Within PBEsol ΔSCF on HSE06 geometries, a Si atom (bonded to 1 F at 1.61 Å and 3 Si at 2.33 to 2.35 Å; bonded to the added F; 1.0 Å into the Si from the interface) at a Si dangling bond (backed by three Si, a model of the Pb1 centre) with added F (charge 0; 0.2 Å into the Si from the interface) in a stack of SiO2/Si(001) stack (structure 3) (remark: atoms' shifts narrowly missed their lab check; one small model of the interface; the frozen core made Si's shifts 12% too large in test molecules) is found to have a core-level Si 2p binding-energy shift (relative to the mean line inside the Si without the defect) of 0.94 eV, an initial-state part of the Si 2p shift (relative to the mean line inside the Si without the defect) of 0.51 eV and a final-state (screening) part of the Si 2p shift (relative to the mean line inside the Si without the defect) of 0.43 eV.